Simulation summary

Task: estimate the r2SCAN result for LiIrTe2 (P-3m1).
Answer: m_h* (harmonic average over directions) 0.329 m_e

Q: What does TASK give for Ag2InAlSeS3 (P1)?
A: The m_h* (harmonic average over directions) is 0.848 m_e.

Q: What does PBEsol give for ordered CuGa0.5Al0.5O2 (P-6m2)?
A: The CBM effective mass is 0.65 m_e.

Task: estimate the PBEsol+SOC result for NaAlSe2 (P-3m1) (remark: doubtful).
Answer: m_h* (harmonic average over directions) 0.481 m_e

Q: What does r2SCAN give for HfTa3CN3 (Pm-3m)?
A: The calculated bandgap is 0.00 eV.

Task: estimate the PET-OMat-S (machine-learned potential) result for In2GaAl3P6 (P3m1).
Answer: formation energy from the elements -0.43 eV atom⁻¹

Q: What does HSE06+BSE give for YMg2SbO6 (R3)?
A: The ground-state direct-exciton binding energy is 1.011 eV, the photon energy of the first optically allowed exciton resonance is 4.657 eV and the n_BSE(589 nm) is 1.951.

Q: What does PET-OMAD-S (machine-learned potential) give for Y2CuGa (Fm-3m)?
A: The polycrystalline P-wave velocity is 4.262 km s⁻¹, the speed of sound (shear waves, polycrystal) is 2.329 km s⁻¹ and the θ_D^el is 279.2 K.